Simulation summary

Task: estimate the transition-state theory on ωB97M-V//r2SCAN+rVV10 result for the reaction Ru(tmm)(CO)3 → Ru(tmm)(CO)2* + CO (Ru(tmm)(CO)3 = tricarbonyl(trimethylenemethane)ruthenium) at a full inhibitor layer of aniline (bound by aniline → aniline*; 3.3 per nm²), less one molecule per cell, on amorphous HfO2 with 6.7 F per nm² (1.19 nm² cell, gas at 10 Pa) (remark: not checked against measurements; one patch of a glass that a learned potential made; the slab has a lower form; with estimated vibrations).
Answer: log10(r_net / s⁻¹) per site at 150 °C, competing reactions neglected -13.8, log10(r_net / s⁻¹) per site at 250 °C, competing reactions neglected -11.4 and log10(r_net / s⁻¹) per site at 350 °C, competing reactions neglected -9.7

Task: estimate the rev-vdW-DF2//r2SCAN+rVV10 result for the reaction HfCl4 → HfCl3* + Cl* at a full inhibitor layer of butanethiol (bound by BuSH → C4H9S* + ½ H2; 5.7 per nm²), less one molecule per cell, on Ru(0001), with a quarter layer of O in hcp hollows (2×2) (1.76 nm² cell) (remark: not checked against measurements; the inhibitors move aside, over an unknown barrier; the reference layer relaxed to a lower form).
Answer: ΔE, separated reactants → adsorbed products -0.29 eV

Task: estimate the transition-state theory on r2SCAN+rVV10 result for the reaction Mo(PhEt)2 → C16H19Mo* + H* (by C-H scission; Mo(PhEt)2 = bis(ethylbenzene)molybdenum) on Cu(111) (clean surface) (1.48 nm² supercell, gas pressure 10 Pa) (remark: this method missed its lab check on sticking probabilities; the path was followed in a higher electronic state; the saddle may be that of another motion; with estimated vibrations).
Answer: log10 of the back-reaction rate constant in s⁻¹ at 250 °C -3.9

Task: estimate the r2SCAN+rVV10 result for the reaction HfCp(NMe2)3 → Hf(NMe2)3* + C5H5* (HfCp(NMe2)3 = (cyclopentadienyl)tris(dimethylamido)hafnium) on bare WC(0001) with an outermost W layer (in-plane cell area 0.88 nm²) (remark: crowded by its periodic images).
Answer: Hf-C interatomic distance at the TS geometry (min. of 5 bonds broken in the reaction) 2.95 angstrom, longest of the 5 scissile Hf–C bond lengths in the TS geometry 5.08 angstrom and lower limit of the transition-state imaginary frequency 42 cm-1

Q: What does r2SCAN+rVV10 give for the reaction MoOCl4 → MoOCl3* + Cl* on bare cubic TaN(100), distorted (1.54 nm² cell) (remark: a structure isn't fully relaxed; other bonds change too; the ideal slab's distortion is peculiar to this cell)?
A: The Mo–Cl separation at the saddle point for the bond that breaks is 3.25 angstrom, the lower limit of the transition-state imaginary frequency is 54 cm-1 and the ΔZPE‡ relative to the separated reactants is 0.03 eV.

Q: What does HSE06-D3(BJ)//r2SCAN+rVV10 give for the reaction Mo(NtBu)2(NMe2)* + H2 → MoH(NtBu)(NHtBu)(NMe2)* on amorphous MoO3 with 4.1 OH per nm² (a model of molybdenum's native oxide), carrying the product of O-H* + Mo(NtBu)2(NMe2)2 → O-Mo(NtBu)2(NMe2)* + HNMe2 (in-plane cell area 1.46 nm²) (remark: not checked against measurements; from a constrained structure, not a true saddle; one patch of a glass that a learned potential made)?
A: The activation energy Ea referenced to the adsorbed state is 1.23 eV and the transition-state energy relative to the separated reactants is 1.12 eV.

Q: What does transition-state theory on r2SCAN+rVV10 give for the reaction Ru(dmpd)2 → Ru(dmpd)* + dmpd* (Ru(dmpd)2 = bis(2,4-dimethylpentadienyl)ruthenium) on amorphous Al2O3 surface with an OH density of 7.2 nm⁻² (2.22 nm² supercell, gas pressure 10 Pa) (remark: this method missed its lab check on sticking probabilities; a higher saddle may lie on the way; an approximate top, which may be no true saddle; one patch of a glass that a learned potential made; other bonds change too; the slab has a lower form; with estimated vibrations)?
A: The log10 of the pre-exponential factor for the reaction from the adsorbed state in s⁻¹ at 250 °C is 13.2 and the log10 of the forward rate constant from the adsorbed state (s⁻¹) at 250 °C is -13.8.

Task: estimate the optB88-vdW//r2SCAN+rVV10 result for MoCl5 adsorbed on a full inhibitor layer of (dimethylamino)dimethyl(3,3,3-trifluoropropyl)silane (bound by SiMe2(C2H4CF3)(NMe2) + H* → SiC5H10F3* + C2H7N; 2.1 per nm²), less one molecule per cell, on amorphous SiO2 surface with an OH density of 4.1 nm⁻² (in-plane cell area 1.45 nm²) (remark: not checked against measurements; one patch of a glass that a learned potential made; the slab has a lower form).
Answer: molecular adsorption energy, E(surface + molecule) − E(surface) − E(molecule) -1.04 eV

Q: What does transition-state theory on HSE06-D3(BJ)//r2SCAN+rVV10 give for (cyclopentadienyl)tris(dimethylamido)hafnium adsorbed on hexagonal-phase La2O3(0001) hydroxylated to 10.0 OH groups/nm² (1.20 nm² supercell, gas pressure 10 Pa) (remark: not checked against measurements; includes a rearrangement of the surface; the slab has a lower form; the surface has many forms, and lower ones may exist)?
A: The log10(equilibrium coverage) of the molecularly adsorbed species at 250 °C, as a fraction of sites and with reactions neglected is -4.1.

Task: estimate the r2SCAN+rVV10 result for H2 adsorbed on amorphous TiO2 with 4.1 OH per nm², carrying the product of O-H* + Mo(cht)(CO)3 → O-Mo(CO)3(cht·H)* (1.46 nm² cell) (remark: one patch of a glass that a learned potential made).
Answer: d(H_ads–Ti_surf), shortest 2.64 angstrom and q_Bader of the adsorbed molecule 0.00 e

Task: estimate the transition-state theory on r2SCAN+rVV10 result for the reaction [C4H9S]* + Ru(EtCp)2 → EtCp* + [C4H9S]Ru(EtCp) (Ru(EtCp)2 = bis(ethylcyclopentadienyl)ruthenium) at a full inhibitor layer of butanethiol (bound by BuSH → C4H9S* + ½ H2; 6.1 per nm²) on bare W(110) (1.48 nm² cell, gas at 10 Pa) (remark: not checked against measurements; an inhibitor lifts off the surface, over an unknown barrier; from a constrained structure, not a true saddle; its electronic state is in doubt; the final products' energy is unknown; with estimated vibrations).
Answer: log10(r_net / s⁻¹) per site at 150 °C, competing reactions neglected -91.1, log10(r_net / s⁻¹) per site at 250 °C, competing reactions neglected -74.1 and log10(r_net / s⁻¹) per site at 350 °C, competing reactions neglected -62.4

Q: What does transition-state theory on r2SCAN+rVV10 give for H2 adsorbed on amorphous WO3 with 4.1 OH per nm² (a model of tungsten's native oxide), carrying the product of O-H* + MoOF4 → O-MoOF3* + HF (1.46 nm² cell) (remark: not checked against measurements; one patch of a glass that a learned potential made; the precursor's own reaction is doubtful)?
A: The Arrhenius activation energy for molecular desorption (250 °C) is 0.02 eV, the log10 of the prefactor of molecular desorption in s⁻¹ at 250 °C is 12.4, the log10 of the first-order rate constant for molecular desorption in s⁻¹ at 150 °C is 12.1, the log10 of the first-order rate constant for molecular desorption in s⁻¹ at 250 °C is 12.2, the log10 of the first-order rate constant for molecular desorption in s⁻¹ at 350 °C is 12.2 and the log10 of the first-order rate constant for molecular desorption in s⁻¹ at 450 °C is 12.2.

Q: What does optB88-vdW//r2SCAN+rVV10 give for the reaction O-H* + RuCp2 → O-Ru(C5H5)* + CpH (RuCp2 = bis(cyclopentadienyl)ruthenium) on disordered RuO2 layer on Ru(0001), with 3.8 OH per nm² (a model of ruthenium's native oxide) (1.57 nm² cell) (remark: not checked against measurements; its electronic state is in doubt; one patch of a glass that a learned potential made)?
A: The ΔE, separated reactants → adsorbed products is -0.70 eV, the energy of the separated products relative to the separated reactants is 0.66 eV, the annealed-surface reaction energy, separated reactants to separated products is 0.15 eV and the byproduct desorption energy, E_des is 1.36 eV.

Q: What does transition-state theory on optB88-vdW//r2SCAN+rVV10 give for the reaction [C9H21NO3Si]H* + HfCl4 → [C9H21NO3Si]HfCl3* + HCl at a full inhibitor layer of (3-aminopropyl)triethoxysilane (bound by APTES → SiC9H22NO3* + H*; 1.7 per nm²) on a-Si3N4 with an areal density of 4.3 per nm² for NH2 and 4.3 per nm² for NH (1.16 nm² supercell, gas pressure 10 Pa) (remark: not checked against measurements; from a constrained structure, not a true saddle; its edge-sharing tetrahedra may be unusually reactive; one patch of a glass that a learned potential made; the products lie above the transition state; the reference layer relaxed to a lower form; the slab has a lower form; with estimated vibrations)?
A: The log10 of the forward rate constant from the adsorbed state (s⁻¹) at 250 °C is -2.2.

Q: What does transition-state theory on r2SCAN+rVV10 give for (cyclopentadienyl)tris(dimethylamido)zirconium adsorbed on bare TiN(100) slab (in-plane cell area 1.16 nm²) (remark: not checked against measurements; crowded by its periodic images)?
A: The Arrhenius activation energy for molecular desorption (250 °C) is 2.32 eV, the log10 of the prefactor of molecular desorption in s⁻¹ at 250 °C is 23.4, the log10 of the first-order rate constant for molecular desorption in s⁻¹ at 150 °C is -4.3, the log10 of the first-order rate constant for molecular desorption in s⁻¹ at 250 °C is 1.0, the log10 of the first-order rate constant for molecular desorption in s⁻¹ at 350 °C is 4.6 and the log10 of the first-order rate constant for molecular desorption in s⁻¹ at 450 °C is 7.1.

Q: What does transition-state theory on rev-vdW-DF2//r2SCAN+rVV10 give for the reaction C4H7O* + H2 → C4H8O + H* at a full inhibitor layer of butanoic acid (bound by nPrCOOH → C4H7O* + O* + ½ H2; 3.9 per nm²) on Mo(110) (clean surface) (1.54 nm² supercell, gas pressure 10 Pa) (remark: r2SCAN+rVV10 missed its lab check on layers' densities and losses; the top comes before the co-reactant splits; with estimated vibrations)?
A: The log10 of the forward rate constant from the adsorbed state (s⁻¹) at 250 °C is 12.8.